Computed values

cubic diamond (carbon), Cr(C), in its lowest form at each charge by r2SCAN → one third of the trace of the isotropic elastic dipole tensor, Tr(P)/3, in the 0 charge state (positive if the defect expands the lattice) 28.2 eV
Ge(111), with one Br on each top Ge atom, etch step Cl2(g) → Cl (on a further Br) + Cl (on a further Ge), with the surface's Ge-Br parted, which frees BrCl (the first reaction of Cl2 near the Ge-Ge back bond of (*Ge)3GeBr), 1.25 nm² cell by rev-vdW-DF2//r2SCAN+rVV10 (remark: not checked against measurements) → adsorption energy of the unreacted molecule (negative = exothermic) -0.16 eV, E(product) − E(separated reactants) -0.48 eV
In-Ga-Zn oxide (amorphous, 3:1:1 metal atomic ratio), Ga atom (bonded to 5 O; 3.92 Å from the defect) at interstitial H (charge -1; as H on metal; nearest metals In at 1.8 Å, In at 2.0 Å, Ga at 3.2 Å, Zn at 3.3 Å and Ga at 3.5 Å) by HSE06 on r2SCAN geometries (remark: such values missed their lab check; a learned potential made the glass; usually not the lowest form at this charge) → ⁷¹Ga C_Q -21.6 MHz
OH-terminated α-cristobalite SiO2(101) with 4.9 OH nm⁻² as single silanols, reaction O-H* + Ti(OMe)4 → O-Ti(OMe)3* + MeOH (first ligand exchange), 1.63 nm² cell by r2SCAN+rVV10 (remark: this method missed its lab check on barriers) → activation energy from the adsorbed state 0.02 eV, ETS relative to the separated reactants -1.15 eV, E(TS) − E(adsorbed products) 0.49 eV, overall energy barrier including desorption (largest rise from any state to a subsequent one) 0.89 eV
gaseous IrCp(CO)(thf), name: carbonyl(cyclopentadienyl)(tetrahydrofuran)iridium by ωB97M-V without VV10//ωB97X-D3(BJ) → molecular dipole moment 4.51 D
amorphous In-Ga-O with In:Ga = 1:5, Ga atom (with a share of the trapped electrons; neighbours O at 1.86, 1.88 and 1.92 Å; nearest metal Ga at 2.59 Å; 1.59 Å from the defect) at an O vacancy (charge 0; the missing O was bonded to 3 Ga; nearest metals Ga at 1.4 Å, Ga at 1.6 Å, Ga at 2.8 Å, Ga at 3.2 Å and Ga at 3.4 Å) by LAK on r2SCAN geometries (remark: such values missed their lab check; a learned potential made the glass; the sign means little, as η is near 1) → ⁷¹Ga C_Q 11.5 MHz, EFG asymmetry parameter η 0.92
W(CH3)6(g) + 6 O2(g) → W(s) + 6 CO2(g) + 9 H2(g) by CCSD(T) with measured sublimation enthalpies → reaction enthalpy at 298 K -26.93 eV
calcium fluoride (CaF2) in Fm-3m, no. 225, Al(i), in the lowest form on its migration path by PBEsol (remark: a rival form or path lies close; not checked against measurements) → Ω_rel for q = +1 with EF at the valence-band maximum 23.3 Å^3, relaxation volume at charge +1, Fermi level at the bottom of the conduction band 34.2 Å^3
In-Ga-Zn oxide (amorphous, 4:2:3 metal atomic ratio), In atom (neighbours O at 2.09, 2.10, 2.11, 2.13 and 2.21 Å; nearest metal Zn at 2.97 Å; 5.12 Å from the defect) at an O vacancy holding one H (charge 0; as H on metal; the missing O was bonded to 1 In, 1 Ga and 2 Zn; nearest metals Zn at 1.8 Å, Ga at 1.9 Å, Zn at 2.1 Å, In at 2.6 Å and Zn at 3.3 Å) by r2SCAN (remark: a learned potential made the glass; it may ionize in a larger cell; this form is never the stable one in HSE06) → s-projected atomic spin population (PAW sphere) 0.008 electrons, p contribution to the atom's net spin in its projector augmented-wave (PAW) sphere 0.002 electrons, d spin density integrated over the atom's PAW sphere 0.000 electrons
In/1H-MoS2 free-standing monolayer with one S2 double vacancy, both S atoms of a column removed (one In atom), where it lands by r2SCAN+rVV10 → r_min(In–S) 3.33 angstrom
bare Mo(110) surface, surface Mo atom (bonded to H and 10 Mo, and to C of the adsorbate; level with the adsorbate-free surface's top heavy atom) beside reacted Hf(MeCp)2Me(OMe) (rearranged), coverage 0.65 per nm² by r2SCAN ΔSCF on r2SCAN+rVV10 geometries (remark: its lab check passed, but had no case like this; other products may be lower) → EB(Mo 3d5/2) (EF = 0, calibrated to one experimental line) 227.74 eV, binding energy offset of the molybdenum 3d5/2 photoemission peak from the substrate's own peak -0.16 eV, initial-state Mo 3d5/2 chemical shift referenced to the substrate signal -0.05 eV, final-state component of the Mo 3d5/2 CLS (referenced to the substrate line) -0.11 eV
silicon carbide (SiC) in F-43m, no. 216, in tension along [210], other stresses relaxed by r2SCAN → strain perpendicular to both the pulling direction and [001] at 15% axial extension 0.2 %, strain perpendicular to both the pulling direction and [001] at 17.5% axial extension 0.5 %, strain perpendicular to both the pulling direction and [001] at 20% axial extension 0.7 %, strain perpendicular to both the pulling direction and [001] at 22.5% axial extension 1.0 %, strain perpendicular to both the pulling direction and [001] at 25% axial extension 1.2 %, strain perpendicular to both the pulling direction and [001] at 27.5% axial extension 1.4 %
a-InGaZnO4 (6.9 OH/nm²), Ga atom (bonded to 3 N, and to O of the surface) of intact adsorbed Ga(NMe2)3, coverage 0.86 per nm² by HSE06 ΔSCF on r2SCAN+rVV10 geometries (remark: its lab check passed, but had no case like this; one small patch, and a learned potential made the glass; the surface is metastable, as it has a lower form; its calibration, in a metal, may not carry over; a bond of the surface opens) → EB(Ga 2p3/2) (adsorbate-free surface E_vac = 0, calibrated to one experimental line) 1122.07 eV
bixbyite yttrium oxide, N(O)–Si(Y) center, charge +2, on the Y site with 6 O at 2.25 to 2.33 Å, atom: Si with 3 O at 1.67 to 1.68 Å and 1 N at 1.74 Å, part of the defect by r2SCAN → ground-state Bader charge of Si 3.14 e
BiSbTe3 in P2/m, no. 10, W(Sb), an ordered alloy by r2SCAN+rVV10 with HSE06 band edges (remark: a further charge may be stable; this method missed its lab check) → sole stable charge state 0.00 e
β-Si3N4(10-10) with 4.5 NH2 and 4.5 NH per nm², surface N atom (bonded to 2 H and Si, and to Hf of the adsorbate; donating an H bond to N; level with the adsorbate-free surface's top heavy atom; one of 2 alike) beside intact adsorbed Hf(NMe2)4, coverage 0.76 per nm² by r2SCAN on r2SCAN+rVV10 geometries → Bader charge on N in the ground state -1.68 e, Bader charge of N with the core hole (hole charge included) -1.56 e
monoclinic hafnium oxide, Nb(Hf)–F(i) center, charge -1, spin 1/2, about C1 symmetry, nucleus: O with 1 Nb at 2.02 Å and 2 Hf at 2.08 to 2.13 Å, 2.02 Å from the atom with the most spin by DD-PBE0 on HSE06 geometries → ¹⁷O isotropic hyperfine coupling constant 3.25 MHz, A_dip(¹⁷O) (A∥ = A_iso + 2A_dip) -3.47 MHz, ¹⁷O nuclear quadrupole coupling e²Qq/h -2.13 MHz, N↑ − N↓ in the atom's Voronoi cell 0.022 electrons
hydroxylated h-La2O3(0001) with 10.0 OH nm⁻², surface O atom (bonded to H and 2 La, and to Zr of the adsorbate; level with the adsorbate-free surface's top heavy atom) beside the adsorbed product of the step O-H* + O-Zr(NEtMe)3* → (O)2Zr(NEtMe)2* + HNEtMe (earlier: Zr(NEtMe)4 binds at O-H and loses NEtMe as HNEtMe), coverage 0.83 per nm² by r2SCAN on r2SCAN+rVV10 geometries (remark: one of several forms of this termination; the surface is metastable, as it has a lower form; the product may have lower forms; a little less sure, as it converged slowly) → Bader charge of O with the core hole (hole charge included) -0.84 e
pseudomorphic Si0.5Ge0.5 on Si(001), Si atom (bonded to 3 Si at 2.34 to 2.35 Å and 1 Ge at 2.38 Å; 4.6 Å from the defect's centre; 7.7 Å into the Si0.5Ge0.5 from the other interface) at interstitial H (charge -1; 7.9 Å into the Si0.5Ge0.5 from the interface) in a stack by HSE06 ΔSCF (remark: atoms' shifts narrowly missed their lab check; one small model of the interface; the frozen core made Si's shifts 12% too large in test molecules) → change in the same atom's Si 2p binding energy on introducing the defect -0.21 eV
the reaction Co(acac)3* → Co(CH3C(O)CHC(CH2)O)(acac)2* + H* on Co/Si-terminated CoSi(100) precovered with 1.9 N(CH3)2 per nm², 1.56 nm² cell, acac: acetylacetonate by r2SCAN+rVV10//rev-vdW-DF2 (remark: the same calculation in rev-vdW-DF2 missed its lab check on clean surfaces' barriers; the energy of spin polarization is rev-vdW-DF2's; any barrier to entering the layer is left out; the slab's lower magnetic state isn't used) → apparent activation energy relative to the gas-phase reactant -0.85 eV
Al8SbAs7 in F-43m, Sr on Al's site, an ordered alloy, on the 16e site with 4 As neighbours at a mean 2.48 Å, with the pure elements as reservoirs by rev-vdW-DF2 with HSE06 band edges (remark: not converged with the cell's size; not checked against measurements) → defect formation energy at mid-gap 0.97 eV, favored charge state for the Fermi level at the gap center -1 e
In-Ga-Zn oxide (amorphous, 2:1:3 metal atomic ratio), O atom (bonded to 2 In and 1 Ga; 3.93 Å from the defect) at interstitial H (charge -1; as a hydroxyl; nearest metals Zn at 2.3 Å, In at 2.5 Å, Zn at 2.6 Å, In at 2.8 Å and In at 2.8 Å) by HSE06 on r2SCAN geometries (remark: such values missed their lab check; a learned potential made the glass; it may ionize in a larger cell; metals trap two of the electrons, and in HSE06 such forms are almost never as stable as charge +1) → ¹⁷O QCC (C_Q) 4.28 MHz
cobalt aluminide (CoAl) in Pm-3m, no. 221, in tension along [100], other stresses relaxed by r2SCAN (remark: run without spin, though a magnetic state lies lower at the highest stress; past the first instability in r2SCAN) → volume change at 57.5% tensile strain 24.8 %, volume change at 60% tensile strain 26.4 %, volume change at 62.5% tensile strain 27.9 %, volume change at 65% tensile strain 29.3 %, volume change at 67.5% tensile strain 31.2 %, volume change at 70% tensile strain 32.6 %
In_2 on clean Si(100)-p(2×2) with buckled dimers, lowest flat-lying form by r2SCAN+rVV10 → d_min(In-In) in the cluster 2.87 angstrom, shortest interatomic distance to Si in the surface 2.66 angstrom, net atomic charge summed over the cluster, Bader method 0.65 e, net spin magnetisation of the cluster by Hirshfeld partitioning 0.0 μ_B, cluster–support adhesion energy, E_adh (gas-phase cluster fixed in the adsorbed geometry as reference, positive for binding) 4.99 eV
clean cobalt (0001) surface, ordered monolayer of the phosphonic acid C6H6F9O3P (R-PO(OH)2 → RPO3H* + ½ H2, R = 1H,1H,2H,2H-perfluorohexyl), 3.17 molecules per nm², 1 per cell by r2SCAN+rVV10 on rev-vdW-DF2 geometries (remark: not checked against measurements; uncertain by about 0.2 μB) → spin moment of the ferromagnetic slab after coating minus that before 0.6 μB per molecule
fluorinated alpha-Al2O3(0001), 15.3 F/nm², ligand transfer F* + SiBr4 → Br* + SiFBr3, which hands Br to a top Al atom (originally bonded to 3 O and 3 F), 1.37 nm² cell by r2SCAN+rVV10 (remark: this method missed its lab check on barriers; a higher saddle may lie on the way; a surface atom is also pulled from its site) → activation energy from the adsorbed state 3.20 eV, TS energy relative to separated reactants 2.84 eV, reverse reaction barrier with the products still adsorbed 0.92 eV, overall barrier including desorption (largest rise from any state to a later one) 3.20 eV
zinc blende gallium arsenide, Ti(i), charge +2, spin 1, about C3v symmetry, nucleus: As with 4 Ga at 2.49 to 2.56 Å and 1 Ti at 2.80 Å, 2.8 Å from the atom with the most spin, mean of 3 alike by HSE06 (remark: the isotropic part lacks core polarization; in a test radical the isotropic part was over 25% off the all-electron value) → ⁷⁵As isotropic hyperfine coupling constant a_iso -9.30 MHz, ⁷⁵As dipolar hyperfine coupling A_dip (A∥ = A_iso + 2A_dip) 3.83 MHz
O vacancy near the a-Al2O3/ZnO(11-20) interface, 0.5 Å into the ZnO from interface 1, total charge +2, reaction: H in the O vacancy + H on a nearby anion → the vacancy + H2 by HISS (remark: one path at one site in one model; the reactants have a lower arrangement; not checked against measurements) → ETS − EIS 1.03 eV, reaction energy ΔEr (EFS − EIS) 0.88 eV
the reaction SiH2I2* → SiH2I* + I* on Si-terminated TaSi2(10-12) precovered with 7.9 CH3O per nm², 1.53 nm² cell by harmonic transition-state theory on RPBE//rev-vdW-DF2 (remark: the layer has a lower arrangement that the search missed; the surface itself rearranges; counts from the reactant's rearranged layer; the top may be too high, as its layer is in a higher form than the reactant's; the search may have missed a lower arrangement of the layer; may include a further rebuilding of the surface; the barrier may be far too high, as the top wasn't joined to the reactant; no saddle, as the path falls straight to the products; further bonds break past the saddle) → common logarithm of the reaction probability per surface collision from the gas phase at 300 °C, layer blocking not included -30.1
amorphous In-Ga-O with In:Ga = 1:2, O atom (bonded to 2 In and 1 Ga; 3.01 Å from the defect) at an O vacancy (charge +2; the missing O was bonded to 2 In and 1 Ga; nearest metals In at 2.2 Å, In at 2.3 Å, Ga at 2.8 Å, Ga at 3.3 Å and Ga at 3.5 Å) by r2SCAN (remark: not checked against measurements; a learned potential made the glass; includes a lasting rearrangement of the glass; without the cell's charged background, about 0.2 eV higher per unit of positive charge; with the core hole its sign may differ) → initial-state contribution to the O 1s binding energy shift from the average over O atoms in the defect-free film -0.11 eV, initial-state oxygen 1s core-electron binding energy minus that of the same atom without the defect 0.16 eV
bulk zinc blende (F-43m) GaN by PBEsol on r2SCAN+rVV10 geometries (remark: not checked against measurements) → energy relative to bulk wurtzite (P63mc) 11.9 meV per cation
amorphous Ga-Zn-O with Ga:Zn = 2:1, O atom (bonded to 2 Ga and 1 Zn at 1.83 to 1.98 Å) (the lower in coupling of 2 such), defect-free, quenched sample 8 by r2SCAN with semicore states (remark: such values missed their lab check; a learned potential made the glass; the sign means little, as η is near 1) → ¹⁷O QCC (C_Q) -5.67 MHz